Computed values

## Ni9SnSb2 in P4/mmm, No. 123
r2SCAN results
imaginary dielectric function ε2 (interband only) at 0.5 eV: 21
imaginary dielectric function ε2 (interband only) at 0.75 eV: 26
imaginary dielectric function ε2 (interband only) at 1 eV: 57
imaginary dielectric function ε2 (interband only) at 1.25 eV: 56
imaginary dielectric function ε2 (interband only) at 1.5 eV: 42
imaginary dielectric function ε2 (interband only) at 2 eV: 18